cubic GaAs, W_Ga, charge 0, spin 1/2, about D2d symmetry, nucleus: As with 1 W at 2.45 Å and 3 Ga at 2.47 Å, 2.45 Å from the atom with the most spin, mean of 4 alike
functional: DD-PBE0 on HSE06 geometries
remark: the ground state is unsure
quadrupole coupling constant e²qQ/h of ⁷⁵As: -71.2 MHz
atomic spin population (Voronoi partitioning): 0.006 electrons